compound	space group	case	theory	result
10H-silicon carbide	#156	-3.6% strain along the [0001] axis, no transverse cell relaxation	PET-OMat-S (machine-learned potential)	energy relative to the unstrained cell 23.81 meV/atom; uniaxial stress, positive in tension -20.57 GPa
CdGa2GeN4	#82	-0.75% equibiaxial strain in (001)	WC	computed band gap 0.97 eV